Calculated properties

PBEsol ΔSCF on r2SCAN+rVV10 geometries predicts that a surface Ga atom (bonded to 4 O, and to S of the adsorbate; 1.9 Å below the adsorbate-free surface's top heavy atom) beside the adsorbed product of the step OH* + H2S → SH* + H2O on OH-covered β-Ga2O3(010) (terminal hydroxyl density 5.8 nm⁻², bridging hydroxyl density 5.8 nm⁻²) (coverage 0.73 per nm²) (remark: its lab check passed, but had no case like this; the product may have lower forms) has a Ga 2p3/2 chemical shift referenced to the substrate's own Ga 2p3/2 line of 0.10 eV.